{"compound": "ZrGeTe₄", "space_group": "No. 36", "system": "wavelength: 2000, thickness: 2000, diameter: 20, bias: 3, gap: HSE06, bands: semilocal", "method": "a photodiode's simulation (drift-diffusion, with HSE06's gap and AMSET on r2SCAN's bands)", "quantum efficiency η at λ = 2000 nm [%]": 0.00, "bandwidth × quantum efficiency [GHz]": 0.00}